Calculated properties

With binary-encounter-Bethe (BEB) theory on G0W0 levels//ωB97X-D3(BJ), we obtain for gaseous TiCl3(NMe2) (name: trichloro(dimethylamido)titanium) (remark: not checked against measurements) a total electron impact ionisation cross-section at 70 eV of 21.9 Å², a total electron impact ionisation cross-section at 100 eV of 21.2 Å², a total electron impact ionisation cross-section at 200 eV of 16.7 Å², a total electron impact ionisation cross-section at 500 eV of 9.71 Å² and a total electron impact ionisation cross-section at 1000 eV of 5.86 Å².
With PBE0-D3(BJ)/SMD//B3LYP-D4, we obtain for the wet-etch step in which HF and H3O⁺ in water jointly break the Si-O bond of the SiO2 cluster model Si(OSiH3)2F-OSiH3 (3 additional explicit water molecules, 1 M preassociated etchant, associative pathway) (remark: this method missed its lab check; in ωB97M-V/SMD it lies below a neighboring minimum, so is no barrier from that side) a Gibbs free energy change from the isolated reactants to the second transition state (hydrogen transfer) at 25 °C of 58.7 kJ/mol.